Simulation summary

| Crystal | Symmetry | Case | Method | Remark | Result |
|---|---|---|---|---|---|
| amorphous InGaO_x (In/Ga = 1/5) | - | O atom (bonded to 2 Ga; 2.56 Å from the defect) at an O vacancy holding one H (charge +1; as H on metal; the missing O was bonded to 3 Ga; nearest metals Ga at 1.5 Å, Ga at 1.9 Å, Ga at 3.4 Å, Ga at 3.6 Å and Ga at 3.6 Å) | r²SCAN | not checked against measurements; a learned potential made the glass; includes a lasting rearrangement of the glass; without the cell's charged background, about 0.2 eV higher per unit of positive charge; with the core hole its sign may differ | O 1s binding energy shift in the initial-state approximation, relative to the O mean in the pristine film -0.83 eV; initial-state oxygen 1s core-electron binding energy minus that of the same atom without the defect -0.64 eV |
| nitrogen-doped polar orthorhombic ZrO$_2$ (space group Pca2_1), N on 3.12% of anion sites, compensating V_O on 1.56% of O sites | - | (001) orientation, +2% equibiaxial strain, Zr$_{32}$O$_{61}$N$_2$ simulation cell, homogeneous P reversal via Pbcm, O traversing the metal-ion planes | r²SCAN | the same calculation in r2SCAN+rVV10 missed its lab check; real films switch at far lower fields | E$_c$ (intrinsic, max. path slope, forward) 16.6 MV/cm; intrinsic coercive field for backward switching, from the steepest slope of the energy path 15.3 MV/cm |
| monoclinic zirconia | P2$_1$/c, monoclinic | Si dopant on a Zr site (SiZr), charge-neutral defect, Si displaced from the lattice site after relaxation | r²SCAN | - | Si off-site displacement Δr 0.54 Å |
| (110) surface of silicon with every outermost atom terminated by a single hydrogen atom | - | etch step (*Si)(*SiH)Si(OH)2 + H2O(g) + NH3(g) → (*Si)Si(OH)3 + *SiH2 + NH3(g) (H2O breaking the Si-Si chain bond, with NH3 as the proton's relay; once the site has reacted with 1 H2O), lateral cell size: 1.25 nm² | r2SCAN+rVV10 | this method missed its lab check on barriers; a higher saddle may lie on the way; other bonds change too; the saddle covers only a later part of the step | barrier from an intermediate, ΔE$_a$ 1.61 eV; saddle-point energy relative to the separated-reactant asymptote 0.40 eV |
| hydrogenated amorphous silicon carbide (SiC:H) with 42% H (modelled as Si40C44H60) | - | reaction Si-C + H2S → Si-SH + H-C of one molecule with one Si-C bond, at one 1.9 Å bond picked as typical, with the attacked Si bonded to 4 C, and the leaving C to 2 H and 2 Si at angles of 106°, 108° and 109° to the bond | r2SCAN on r2SCAN+rVV10 geometries | not checked against measurements; the glass is a bond-switching model | initial-state energy (molecule next to the bond) referenced to the free gas and the bare glass 0.84 eV |
| Ho-substituted polar orthorhombic Hf$_{0.5}$Zr$_{0.5}$O$_2$ with Ho on 12.5% of cation sites and 3.12% of the O sites vacant to compensate it | - | cell and ions relaxed to zero stress, single Hf$_{14}$Zr$_{14}$Ho$_4$O$_{62}$ SQS cell | r2SCAN+rVV10 | not checked against measurements | cell parameter a 5.256 Å; lattice constant b 5.078 Å; unit-cell parameter c 5.125 Å |
| the gas-phase abstraction HfCl4 + GeH3 → HfCl3 + GeH3Cl | - | - | ωB97X-D3(BJ) | - | d(Hf-Cl) for the reacting bond of reactant 1 2.31 Å; Mayer bond order (MBO) of the reactive Hf–Cl bond in the first reactant 1.17; Hirshfeld partial charge on the Hf atom of the first reactant 0.66 e |
| TaI(ads) on Al$_3$Ta(110) with Al termination and a precoverage of 17.2 Al/nm² | - | periodic surface cell of 1.4 square nanometres | r2SCAN+rVV10//rev-vdW-DF2 | the same calculation in rev-vdW-DF2 missed its lab check on clean surfaces; the surface itself rearranges; an adsorbed state may be short-lived | formation energy with Ta(s), HI(g) and H$_2$(g) as reference states -0.08 eV; adsorption energy penalty vs. the clean surface (positive = weaker binding) 0.12 eV |
| amorphous InGaO_x (In/Ga = 1/2) | - | Ga atom (bonded to 6 O; to 5 O without the defect; 3.04 Å from the defect) at an O vacancy (charge +2; the missing O was bonded to 1 In and 2 Ga; nearest metals Ga at 1.7 Å, Ga at 2.0 Å, In at 2.5 Å, Ga at 3.0 Å and Ga at 3.0 Å) | LAK on r2SCAN geometries | such values missed their lab check; a learned potential made the glass | ⁷¹Ga quadrupolar coupling constant C_Q 22.4 MHz |
| amorphous indium gallium zinc oxide with an atomic ratio of In:Ga:Zn = 1:3:2 | - | O atom (bonded to 2 In, 1 Ga and 1 Zn; 3.37 Å from the defect) at an O vacancy (charge +2; the missing O was bonded to 2 Ga; nearest metals Ga at 1.6 Å, Ga at 2.7 Å, Zn at 2.8 Å, Ga at 3.1 Å and In at 3.5 Å) | r²SCAN | such values missed their lab check; a learned potential made the glass; includes a lasting rearrangement of the glass | ¹⁷O NMR quadrupolar coupling parameter C_Q -3.83 MHz; η (EFG) 0.51 |
| cubic diamond (carbon) | - | substitutional Na dopant (NaC), Q = -1, S = 1, pseudo-C2v symmetry | r2SCAN on HSE06 geometries | such values missed their lab check; not corrected for spin contamination | spin-spin contribution to the zero-field splitting D -3133 MHz; unsigned ZFS E value (electron spin dipolar term only) 851 MHz |
| the gas-phase ligand exchange RhHCl2 + AlH3 → RhH2Cl + AlH2Cl | - | - | PW6B95-D3(BJ)//ωB97X-D3(BJ) | not checked against measurements | enthalpy of reaction at 298 K -130.4 kJ mol⁻¹ |
| rutile germanium dioxide | - | Ru dopant on a Ge site (RuGe), atoms exchanged with reservoirs of the pure elements | r2SCAN with HSE06 band edges | not checked against measurements | midgap formation energy 2.22 eV; lowest-formation-energy charge state at midgap 0.00 e |
| reaction IrCl(CO)3* → IrCl(CO)2* + CO* on Si-terminated IrSi(011) (axes b < a < c) precovered with 10.2 H per nm² | - | periodic surface cell of 1.57 square nanometres | rev-vdW-DF2 | this method missed its lab check on clean surfaces' barriers; the layer rearranges into a higher form than its reference, and a lower one may exist | activation barrier relative to the adsorbed reactant 0.02 eV; energy of the activated complex relative to the reactant in the gas phase -2.11 eV; transition-state energy relative to that on the clean surface, both referenced to the gas phase 0.80 eV |
| reaction WO2Cl2(g) + 1/2 CH3OH(g) → W(s) + 1/2 CO(g) + O2(g) + 2 HCl(g) | - | - | RPBE//rev-vdW-DF2 | this method missed its lab check, putting depositions too far uphill | reaction energy (electronic) 6.43 eV; thermodynamic driving force as ΔG of reaction at 200 °C, each gas at 1 bar 4.97 eV; thermodynamic driving force as ΔG of reaction at 300 °C, each gas at 1 bar 4.71 eV; thermodynamic driving force as ΔG of reaction at 400 °C, each gas at 1 bar 4.45 eV |
| a-SiOₓ (x = 1.75, Si$_{40}$O$_{70}$ model) | - | one HF molecule, at one cell's bottleneck, in a ring of 7 Si and 5 O atoms, centred 2 Å from the nearest atom of the undisturbed glass, closest contact H to O 1.42 Å | r2SCAN on r2SCAN+rVV10 geometries | not checked against measurements; the glass is a bond-switching model | permeation activation energy E$_P$ (maximum along the most favorable pathway through the glass, measured from the free gas) 0.45 eV; bottleneck energy of the easiest diffusion path through the glass, relative to the most stable site 0.88 eV |
| amorphous Si$_3$N$_4$ terminated with 4.3 F and 4.3 NH per nm² | - | surface N atom (bonded to 2 H and 2 Si; donating an H bond to Br; 0.8 Å below the adsorbate-free surface's top heavy atom) beside reacted HBr (split into Br (with no bond to the surface) and H (on N)), at a coverage of 0.86/nm² | r2SCAN+rVV10 | one small patch, and a learned potential made the glass; the surface is metastable, as it has a lower form; other products may be lower | minimum bond distance r$_{min}$(N–H) 1.02 Å; maximum N–H bond length 1.10 Å; minimum bond distance r$_{min}$(N–Si) 1.82 Å; maximum N–Si bond length 1.84 Å; H···Br distance of the donated hydrogen bond 1.98 Å |
| a-La$_2$O$_3$/a-HfO$_2$ interface with a nearby oxygen vacancy | - | 5.2 Å from interface 2 in a-HfO$_2$, coordinated by 3 Hf | TASK | one site in one model; not converged with the cell's size; the same calculation in HSE06 missed its lab check | 0/-1 CTL referenced to the VBM of amorphous La$_2$O$_3$ 3.64 eV |
| clean GaN(11$\bar{2}$0) surface | - | reaction B(C2H5)3(g) → B(C2H5)2* + C2H5* (dissociative adsorption; B(C2H5)2 goes to the N atom and C2H5 to the Ga atom) at two bonded surface atoms (bare Ga and bare N), computational cell spanning 1.14 nm^2 | r2SCAN+rVV10 | - | ZPE correction to the activation energy relative to the adsorbed state -0.03 eV; zero-point energy correction to the transition-state energy relative to the separated reactants -0.02 eV; ZPE correction to the pre-reaction adsorption energy 0.01 eV; zero-point energy correction to ΔE$_{rxn}$ (separated reactants → product) -0.02 eV |
| amorphous In-Ga-Zn oxide (In:Ga:Zn = 3:1:1) | - | In atom (bonded to 5 O and 1 H; to 6 O without the defect; 2.04 Å from the defect) at an O vacancy holding one H (charge +1; as H on metal; the missing O was bonded to 4 In; nearest metals In at 2.1 Å, In at 2.2 Å, In at 2.6 Å, In at 2.6 Å and In at 3.7 Å) | HSE06 on r2SCAN geometries | such values missed their lab check, which had only other elements; a learned potential made the glass | C_Q (e²qQ/h) of ¹¹⁵In 164 MHz |
| gaseous ZnI | - | name: zinc monoiodide | binary-encounter-Bethe (BEB) theory on G0W0 levels//ωB97X-D3(BJ) | not checked against measurements | 70 eV total electron ionisation (EI) cross-section 9.13 Å²; 100 eV total electron ionisation (EI) cross-section 8.49 Å²; 200 eV total electron ionisation (EI) cross-section 6.58 Å²; 500 eV total electron ionisation (EI) cross-section 4.00 Å²; 1000 eV total electron ionisation (EI) cross-section 2.52 Å² |
| aqueous cleavage of the Si-O bond of Si(OH)3-OC2H5 (a cluster model of deposited SiO2) by water | - | alternative associative route rather than the lowest found, in neat water with 3 additional explicit waters | r2SCAN-D4/SMD//B3LYP-D4 | this method missed its lab check | Gibbs free energy barrier at 25 °C (largest rise from the reactants or any preceding minimum) 80.3 kJ mol⁻¹ |
| baddeleyite-type hafnium oxide | - | Li–Si defect pair ($\mathrm{Li_{i}}$–$\mathrm{Si_{Hf}}$), charge +1, atom: O with 1 Si at 1.80 Å, 1 Li at 1.99 Å and 2 Hf at 2.30 to 2.34 Å, 1.8 Å from the defect | r²SCAN | - | O Bader charge q (ground state) -1.50 e; Δq$_{Bader}$(O) relative to the pristine bulk -0.21 e |
| hydroxylated α-cristobalite SiO$_2$(101) (single silanols, 4.9 OH/nm²) | - | reaction Zn-O-H* + InMe3 → Zn-O-InMe2* + CH4 (next cycle's ligand exchange; following O-H* + ZnMe2 → O-ZnMe* + CH4 and then O-ZnMe* + H2O → O-Zn(OH)* + CH4; the grafted Zn is bonded to one O and one OH of the surface), computational cell spanning 1.63 nm^2 | r2SCAN+rVV10 | - | calculated electronic gap of the thin slab model with its surface states prior to the reaction step 5.60 eV; calculated gap between the highest occupied and lowest unoccupied levels of the thin slab at the transition state (surface states included) 3.92 eV |